Be4MoHf(111) surface [F-43m], slab: large
functional: RPBE
DFT-RPBE adsorption energy E_ads of H: -0.87 eV
DFT-RPBE adsorption energy E_ads of S: -3.01 eV
RPBE adsorption energy of H relative to that of S: 2.14 eV

Zr3InN2 [P63/mmc]
functional: r²SCAN
shear modulus of elasticity: 103 GPa
E-modulus: 257 GPa

cubic aluminium antimonide
functional: r²SCAN
crystal density: 4.19 g/cm^3
E_hull (compound itself excluded from the hull): -270 meV per atom
atomisation energy per atom: 3.34 eV atom⁻¹
measured: density = 4.25 g/cm³ (zincblende), cohesive energy = 652 kJ/mol, or 3.38 eV per atom (heats of formation)

PdSrTeO6 [P312], Te on the Sr site (Te_{Sr})
functional: the study of a defect (r²SCAN, against HSE06's band edges, with one trapped carrier's self-interaction removed)
mid-gap defect formation energy in the most favourable chemical-potential limit: 2.06 eV